Calculated properties

compound  symmetry  theory  result
Pt5Ba6O15  R32, no. 155  PBEsol  E_form -1.64 eV per atom
W8Ta2Al  C2/m, no. 12  r²SCAN+SOC  density of states N(E) averaged over approximately E_F ± 0.4 eV 0.504 states/eV per atom